CrCo2Ni2 (space group C2/m) | rVV10 (remark: doubtful: it includes the strain energy of another functional's geometry) | formation energy 0.1 eV per atom
tetragonal Ta2ZrHfSi2 (space group I4mm) | rVV10 | density of states within about 0.2 eV of the Fermi level 0.468 states/eV per atom
InGeO3 (space group P-31m) | r²SCAN+D3(BJ) | electron effective mass 0.26 electron masses
YInSi2O7 (space group C2) | TASK (remark: doubtful) | hole mass (harmonic mean over directions) 2.906 m_e
tetragonal Ga4NPAs2 (space group P-42m) | r²SCAN | density 5.225 g/cm³ | mean distance to the nearest neighbour 2.190 Å | lattice constant a 5.315 Å | lattice constant c 5.330 Å | mean distance from the Ga site to its first shell of neighbours 2.068 Å
tetragonal AgPtCd2 (space group P4/mmm), with the lattice vectors of Mg2PtAg | r²SCAN | density of states within about 0.2 eV of the Fermi level 0.289 states/eV per atom | mean Fermi velocity 10.74 10⁵ m/s | Drude plasma energy (mean over directions) 7.777 eV | Drude plasma energy (in the basal plane) 8.314 eV | Drude plasma energy (along c) 6.571 eV | resistivity times mean free path, ρλ (mean over directions) 9.682 10⁻¹⁶ Ω m²
tetragonal CoTa2 (space group I4/mcm), biaxially strained by +2% in the (110) plane | optB88-vdW | calculated band gap 0.0 eV; vs expt.: unstrained CoTa2 (C16, I4/mcm): band gap 0 eV (a metal, no gap)
K2Ag2ThS4 (space group C2/m), -0.8% uniaxial strain along [100] | HSE | lowest optical phonon at the zone centre (negative if imaginary) 57.84 cm⁻¹
CuNiH3 (space group Pm-3m) | PET-OMat-S (machine-learned potential) (remark: without LO-TO splitting) | highest zone-center phonon 1675 cm⁻¹
monoclinic ordered In0.5Ga0.5Se (space group P2_1/m) | HISS | electron effective mass 0.37 electron masses
InGaAl4N3P3 (space group Cm), +3% uniaxial strain along [100] | SevenNet-l3i5 (machine-learned potential) | lowest optical phonon at the zone centre (negative if imaginary) 76.55 cm⁻¹
rhombohedral Ga4C3 (space group R-3m), biaxially strained by +0.8% in the (0001) plane | HSE | lowest optical phonon at the zone centre (negative if imaginary) 99.70 cm⁻¹